First-principles data

1. Ag₃Li₃Sn₂ (space group Pmm2, #25), -1% biaxial strain parallel to (001): PET-OMAD-S (machine-learned potential) volume 17.1 Å³ per atom
2. SiGeN2O (space group P21), +2% biaxial strain in the (100) plane, other dimensions held: GGA-PBEsol static εr 6.9
3. Ge₇Si₃ (space group Cm, #8): PET-MAD-S 1.6 (machine-learned potential) elastic Debye temperature θD 367.1 K
4. GeSnS2Se2, sheet: GGA-PBE (remark: without LO-TO splitting) ω_max(Γ) 336 1/cm
5. GeN₄Si₂Sn (space group I4̄, #82), at 8 GPa: GGA-PBEsol near-Fermi-level density of states (DOS, window half-width ≈ 0.2 eV) 0.092 states/eV per atom
6. CdCu₃O₄ (space group Pm, #6): PET-OMat-S (machine-learned potential) lowest zone-centre optic mode frequency (negative when imaginary) 46.45 1/cm
7. PtSi₂Ta (space group P4/mmm, #123): PBE+SOC near-Fermi-level density of states (DOS, window half-width ≈ 0.2 eV) 0.508 states/eV per atom, mean carrier speed at the Fermi energy 5.070 10⁵ m/s
8. Mo₃S₈Ta (space group Imm2, #44), +1% uniaxial deformation along [001]: vdW-DF volume 20.3 Å³ per atom